Calculations on SnGeSi<sub>10</sub> in Pm with revPBE (remark: doubtful: the gap is so narrow that the bands may be inverted) yield an electron band mass of 0.27 m_e. Calculations on ordered Ga<sub>0.8</sub>Al<sub>0.2</sub>Sb<sub>0.2</sub>As<sub>0.8</sub> in Cm with r2SCAN meta-GGA yield an electron band mass of 0.06 m_e. Calculations on CsCl-type CsBr in Pm-3m with DFT (PBE) yield an electron band mass of 0.30 m_e. With WC, we obtain for AlGa<sub>2</sub>Li<sub>3</sub>SO<sub>5</sub> in P1 an electron band mass of 0.38 m_e. Calculations on CdRbBr<sub>3</sub> in Pm-3m with DFT (PBEsol) yield an electron band mass of 0.15 m_e. Calculations on a 2D sheet of ordered Hf<sub>0.5</sub>Zr<sub>0.25</sub>Ti<sub>0.25</sub>S<sub>2</sub> in C2/m (thickness 1 layer) with DFT-LDA (remark: doubtful) yield an electron band mass of 0.48 m_e. Calculations on In<sub>2</sub>AlGa<sub>3</sub>N<sub>6</sub> in P31m with RPBE yield an electron band mass of 0.15 m_e. Calculations on Li2ZnSi2O6 in P2 with RPBE (remark: doubtful) yield an electron band mass of 0.52 m_e. Calculations on ordered YAl<sub>1.5</sub>In<sub>1.5</sub>N<sub>4</sub> in R-3m with DFT (PBEsol) yield an electron band mass of 0.43 m_e. With DFT (PBEsol), we obtain for Cd3SeS2 in Imm2 an electron band mass of 0.09 m_e. With DFT (PBEsol), we obtain for Ga<sub>6</sub>PN<sub>5</sub> in Cm an electron band mass of 0.13 m_e. With WC, we obtain for GaIn<sub>5</sub>As<sub>3</sub>P<sub>3</sub> in Pm an electron band mass of 0.03 m_e.